Hf3Fe2Ni (P4/mmm), +1% uniaxial strain along [100] / WC / DOS near E$_{F}$ (about ±0.2 eV): 0.811 states/eV per atom / energy relative to the unstrained structure: 1.182 meV atom⁻¹ / uniaxial stress σ (positive in tension): 2.053 GPa
AgCaMgY (F$\bar{4}$3m, no. 216), +1.2% strain applied along the [110] axis / GGA-PBEsol / DOS near E$_{F}$ (about ±0.2 eV): 0.743 states/eV per atom / average electron speed at the Fermi level: 3.977 10⁵ m/s / energy relative to the unstrained structure: 0.687 meV atom⁻¹ / uniaxial stress σ (positive in tension): 0.687 GPa